Si-H bond cleavage in Si(GeH3)F2-H (SiGe cluster model) by aqueous HF2⁻, 3 further explicit waters, etchant at 1 mol/L, associative path by ωB97M-V/SMD//B3LYP-D4 (remark: this method missed its lab check; the change with temperature is unreliable) → Gibbs energy of activation at 80 °C taken as the largest increase from the reactants or any preceding minimum 36.6 kJ/mol, log10 k (Eyring, per bond, k in s⁻¹, 80 °C, 1 M etchant) 7.5
amorphous SiO2 with 4.1 OH per nm², Zr atom (in C8H26N4Zr; bonded to 4 N, and to 2 O of the surface) of reacted Zr(NMe2)4 (turned into C8H26N4Zr (with H2 from the slab, on O)), coverage 0.69 per nm² by r2SCAN+rVV10 (remark: one small patch, and a learned potential made the glass; the surface is metastable, as it has a lower form; other products may be lower) → shortest Zr-N bond distance 2.05 angstrom, distance from Zr to its farthest bonded N neighbor 2.43 angstrom, shortest Zr(adsorbate)–O(surface) bond length 2.10 angstrom, distance from Zr to the farthest surface O atom bonded to it 2.35 angstrom, height above the topmost non-hydrogen atom of the adsorbate-free surface 0.9 angstrom
*NH3 → *NH2 + *H on N(CH3)2*-precovered Mo(110), 2.7 N(CH3)2* nm⁻², 1.12 nm² cell by harmonic transition-state theory on RPBE//rev-vdW-DF2 → log10 k_fwd (s⁻¹) at 200 °C 6.9, log10 k_fwd (s⁻¹) at 300 °C 7.8, log10 k_fwd (s⁻¹) at 400 °C 8.4, log10(k_rev/s⁻¹) at 300 °C, per site at unit coverages -1.1
zinc-blende SiGe, substitutional Cu on the Si site, an ordered alloy, in its lowest form at each charge by DFT-HSE06 (remark: the spin is unsure; not checked against measurements) → change in defect formation energy at -1.5% volumetric strain under hydrostatic deformation, charge state 0 -16 meV, change in defect formation energy at +1.5% volumetric strain under hydrostatic deformation, charge state 0 -2 meV, strain-induced change in formation energy of the defect in charge state 0, most favourable orientation, (001) biaxial strain of -2% -310 meV, strain-induced change in formation energy of the defect in charge state 0, most favourable orientation, (001) biaxial strain of +2% -199 meV
V_O in a-In-Ga-Zn-O (In:Ga:Zn = 5:1:3), 168-atom sample no. 6 by DD-PBE0 + transition-state theory with r2SCAN prefactors (remark: a learned potential made the glass; not checked against measurements) → log D (base 10, D in cm²/s) for the +2 charge state at 100 °C -17.6, log D (base 10, D in cm²/s) for the +2 charge state at 200 °C -13.8, log D (base 10, D in cm²/s) for the +2 charge state at 300 °C -11.4, log D (base 10, D in cm²/s) for the +2 charge state at 400 °C -9.7
monoclinic (P21/c) ZrO2 with Lu on 6.25% of the cation sites and compensating vacancies on 1.56% of the O sites, clamped to the polar phase's (001) plane at -2% biaxial strain, in its own lowest orientation, one quasi-random Zr30Lu2O63 cell by DFT (LDA) (remark: not checked against measurements) → average clamped static dielectric constant 18.2, zero-frequency out-of-plane permittivity, strain-clamped, with the long axis along the film normal and an in-plane twofold axis 15.6, one third of the trace of the optical dielectric tensor 5.26, lowest principal static dielectric constant at constant strain 15.4, intermediate principal low-frequency dielectric constant at constant strain, ionic plus electronic 18.9, highest principal static relative permittivity at constant strain 20.2
orthorhombic (Pca2_1) Hf0.5Zr0.5O2(001) ferroelectric capacitor with Ti-terminated TiN(111) electrodes at zero bias, 8 cation planes thick, ordered alloy, rock-salt TiN strained to fit the film, abrupt single-domain model, polarization counted from cubic fluorite, with 1/2 F added for each outermost cation at its top interface, polarized toward the top interface by TASK on r2SCAN+rVV10 geometries (remark: the same calculation in HSE06 missed its lab check; sensitive to spin) → n-type SBH (polarization away from the interface) 1.18 eV, electron SBH at the interface on the head side of the polarization vector 0.95 eV, depth of the valence-band maximum below the electrode Fermi level (P away from the interface) 4.17 eV, depth of the valence-band maximum below the electrode Fermi level (P toward the interface) 4.40 eV
O(2×2)/Ru(0001) surface with hcp-site O at 1/4 ML coverage, C atom (bonded to 3 H and C) of intact adsorbed BuSH, coverage 0.99 per nm² by PBEsol ΔSCF on r2SCAN+rVV10 geometries (remark: its lab check passed, but had no case like this) → binding energy Eb of the carbon 1s level with respect to the Fermi energy after calibration to one experimental line 284.19 eV
β-ZrF4(100), reaction Zr* + F* + HNMe2(g) → Zr(NMe2)* + HF(g) at a top Zr atom (originally bonded to 6 F), 1.54 nm² cell by RPBE//r2SCAN+rVV10 (remark: not checked against measurements) → ligand uptake energy (negative = exothermic) 1.12 eV
wurtzite zinc oxide, substitutional Fe on the Zn site, charge +1, 5 unpaired electrons, no free-carrier scattering, 1e20 defects/cm³ by PBEsol (partly with r2SCAN force constants) + T-matrix and Boltzmann transport (remark: the same calculation in r2SCAN missed its lab check on dopants that give free carriers; leaves out scattering by the defect's spin or reorientation; the longest shear waves are probably too slow) → mean phonon-defect scattering rate at 0.5 THz (mass perturbation only) 0.00027 ns⁻¹, mean phonon-defect scattering rate at 1 THz (mass perturbation only) 0.0041 ns⁻¹
reaction H2* → 2 H* on Sc/Si-terminated ScSi(010) (axes c < a < b) by harmonic transition-state theory on rev-vdW-DF2 (remark: this method missed its lab check on barriers; the program warned about an electronic state) → log10 k_fwd (s⁻¹) at 200 °C 7.3, log10 k_fwd (s⁻¹) at 300 °C 8.2, log10 k_fwd (s⁻¹) at 400 °C 8.8, log10(k_rev/s⁻¹) at 300 °C, per site at unit coverages 4.2, log10 of the reactive uptake coefficient per gas-surface collision at T = 300 °C -3.9
HfZrO4 (Pc), interstitial H, polar orthorhombic phase, Hf and Zr in alternate (001) planes, charge 0, spin 1/2, about C1 symmetry, nucleus: Zr with 7 O at 2.03 to 2.29 Å, 3.55 Å from the atom with the most spin by DFT-HSE06 (remark: hardly checked against measurements for such a metal; this charge is never the stable one; much of the isotropic part may be the PAW potential's error; the isotropic part is numerically unsure by about 3 MHz; the orbital term is left out, and may be large; the isotropic part lacks core polarization) → ⁹¹Zr principal hyperfine coupling constant of smallest magnitude -9.26 MHz, ⁹¹Zr principal hyperfine coupling constant of intermediate magnitude -10.3 MHz, ⁹¹Zr principal hyperfine coupling constant of largest magnitude -11.9 MHz
Nb single atom + 2 V_S2 (adjacent columns) in free-standing 1H-MoS2 monolayer by r2SCAN+rVV10 (remark: this method missed its lab check; a lower state that displaces an atom of the sheet isn't counted) → −ΔE_ads at the most stable site, relative to the free atom 6.34 eV, relative energy of the deepest site (zero: Nb atom in its bulk) 0.43 eV, energy at the most stable site relative to an adatom on the pristine sheet -3.68 eV
slab model of the monoclinic HfO2 (110) surface (P21/c, free-standing, 8 cation layers), at +1.5% biaxial strain, bare by r2SCAN+rVV10 (remark: the same calculation in HSE06 missed its lab check; the k-mesh can miss a band edge) → ionisation potential from the bulk valence band maximum averaged over the two faces 6.14 eV
layered hexagonal phase of GaN with a gadolinium cation fraction of 33.3%, constrained to stay flat, stress-free, one quasi-random Ga32Gd16N48 cell by DFT (LDA) (remark: not checked against measurements) → energy above the wurtzite phase 262.8 meV per formula unit
cyclo[CH(SiCl2)CHCHCHCH]* on Ru/Si-terminated CsCl-type RuSi(110) by rev-vdW-DF2 (remark: this method missed its lab check) → ΔEf [HCl(g)/SiH4(g)/CH4(g)/H2(g) reference] 1.99 eV
2H-molybdenum ditelluride (P6_3/mmc), substitutional Zr on the Mo site, in the growth that favours it most, with chemical potentials relative to the elements of -2.87 eV for Zr and -0.6 eV for Mo by r2SCAN+rVV10 with HSE06 band edges (remark: not checked against measurements) → formation energy (charge 0, Fermi level at VBM) 1.14 eV, formation energy (charge -1, Fermi level at VBM) 1.54 eV, formation energy (charge -2, Fermi level at VBM) 2.22 eV, formation energy with the Fermi level at midgap 0.94 eV
polar orthorhombic (Pca21) HfO2 with Al on 6.25% of the cation sites, Ce on 3.12% of the cation sites and compensating vacancies on 1.56% of the O sites, stress-free, one quasi-random Hf29Al2CeO63 cell, uniform polarization reversal with the polar and spacer layers swapping roles by DFT-r2SCAN (remark: not checked against measurements) → ΔE between final and initial polarization states, E_final − E_initial, with dopants kept on their original sites 18.6 meV per formula unit, Ps along c (ΔP/2) 44.5 μC cm⁻²
reaction Cu(hfac)(vtms)* → Cu(CF3C(O)CC(CF3)O)(vtms)* + H* on Al-terminated θ-CuAl2(001) precovered with 5.5 CH3 per nm², 1.83 nm² cell, hfac: hexafluoroacetylacetonate, vtms: vinyltrimethylsilane, SiC5H12 by optB88-vdW//rev-vdW-DF2 (remark: the same calculation in rev-vdW-DF2 missed its lab check on clean surfaces' barriers; the surface itself rearranges; the layer rearranges into a higher form than its reference, and a lower one may exist) → ETS − E(gas-phase reactant) -0.37 eV, transition-state destabilisation relative to the clean surface, both energies referenced to the gas (positive = less stable) 1.62 eV
the gas-phase dissociative ionization e⁻ + TaMeCl3 → TaCl3⁺ + CH3 + 2 e⁻ by ωB97M-V//ωB97X-D3(BJ) (remark: not checked against measurements) → 0 K thermochemical limit for the reaction 10.49 eV
dissociation of adsorbed CHC(O)O into adsorbed CHCO and O on Cu(111) by harmonic transition-state theory on optB88-vdW//rev-vdW-DF2 (remark: the same calculation in rev-vdW-DF2 missed its lab check on barriers) → log10 k_fwd (s⁻¹) at 200 °C 9.3, log10 k_fwd (s⁻¹) at 300 °C 10.0, log10 k_fwd (s⁻¹) at 400 °C 10.4, log10(k_rev/s⁻¹) at 300 °C, per site at unit coverages 8.8
O-site F in amorphous In-Zn mixed oxide ([In]:[Zn] = 5:1), mean over sites by HISS (remark: a learned potential made the glass; not checked against measurements; the sites that gave a value needn't be typical) → V_O filling energy per ½F2 (charge +2 vacant, +1 occupied, εF at the CBM, negative if energy is released) -4.62 eV, V_O filling energy per ½F2 (charge 0 vacant, +1 occupied, εF at the CBM, negative if energy is released) -5.23 eV
aqueous equilibrium [Ru(H2O)6]³⁺ + C6H5O7³⁻ ⇌ [Ru(C6H5O7)(H2O)3] + 3 H2O, ligand, in any protonation state: citrate by ωB97M-V/C-PCM//B3LYP-D4 with no outer waters (remark: the same calculation in ωB97M-V/SMD missed its lab check) → log₁₀ K_bind (25 °C) 63.1
free-standing monolayer 1H-MoS2 with a 21.8°, Mo-Mo-bonded 5-7 tilt boundary and one adsorbed Cs atom by rev-vdW-DF2 on r2SCAN+rVV10 geometries (remark: not checked against measurements) → activation energy for penetration of the sheet from the site where it lands 8.15 eV